DFT results

DFT (r2SCAN) gives a rhodium atom occupying a gallium lattice site (RhGa) in luzonite-type AlAs4Ga3 (alloy with ordered site occupancies) (remark: this charge state isn't settled) a closest rhodium–arsenic distance, charge state 0 of 2.42 Å, a distance of the Rh atom from the lattice site, charge 0 of 0.01 Å, a closest rhodium–arsenic distance, charge state -1 of 2.43 Å and a distance of the Rh atom from the lattice site, charge -1 of 0.01 Å.